V3S4 [P63/m]
functional: r2SCAN meta-GGA
density of states within about 0.4 eV of the Fermi level: 0.510 states/eV per atom

titanium tantalum boride TiTa2B4 [Immm], W_Ta, 1 in 10
functional: AM05
density of states within about 0.4 eV of the Fermi level: 0.217 states/eV per atom

iron nickel arsenide FeNiAs [P-62m]
functional: HSEsol
remark: not the ground state
density of states within about 0.4 eV of the Fermi level: 0.254 states/eV per atom
spin polarisation near the Fermi level: 22.68 %
largest spin moment on one atom: 3.055 μB

MgLaRu [P31m], neutral H interstitial, 27-atom cell
functional: HISS
density of states within about 0.4 eV of the Fermi level: 0.380 states/eV per atom

lanthanum palladium indium silicide La2Pd3InSi4 [P-4m2], neutral Pd_La, 30-atom cell
functional: HSE06 hybrid DFT
density of states within about 0.4 eV of the Fermi level: 0.291 states/eV per atom

Zr-Ta-Nb compound ZrTaNb6 [Amm2]
functional: r2SCAN meta-GGA
density of states within about 0.4 eV of the Fermi level: 1.377 states/eV per atom

InAl5P4Sb2 [P3m1], neutral Al_Sb (next to 1 Al and 3 In), 48-atom cell
functional: r2SCAN meta-GGA
remark: doubtful: the average over energy may be far from the value at the Fermi level itself, and can even change the other way
density of states within about 0.4 eV of the Fermi level: 0.056 states/eV per atom

lanthanum nickel oxide LaNiO3 [R-3c], Sc_Ni, 25% Sc
functional: DFT (PBEsol)
density of states within about 0.4 eV of the Fermi level: 0.263 states/eV per atom
spin polarisation near the Fermi level: -23.75 %
net spin moment of the cell: 0.991 μB
largest spin moment on one atom: 0.629 μB